First-principles data

InGaZnO$_4$ in the amorphous state, In atom (bonded to 5 O; 3.45 Å from the defect) at an O vacancy (charge 0; the missing O was bonded to 1 Ga and 2 Zn; nearest metals Zn at 1.6 Å, Ga at 1.7 Å, Zn at 1.8 Å, Zn at 2.7 Å and Zn at 3.3 Å) by LAK on r2SCAN geometries (remark: such values missed their lab check, which had only other elements; a learned potential made the glass) -> C_Q(¹¹⁵In) -154 MHz